Computed values

With r²SCAN+rVV10, we obtain for an unsupported (211) nanosheet comprising 5 cationic layers of antipolar Pbca-HfO2 (hkl in the 10.0 × 5.2 × 5.0 Å cell setting, O → 2 F substitution at a coverage of 4 per 89 Å² on each surface) (remark: not checked against measurements; the k-mesh can miss a band edge) an electron affinity (from the bulk band edge, mean of both faces) of 3.50 eV.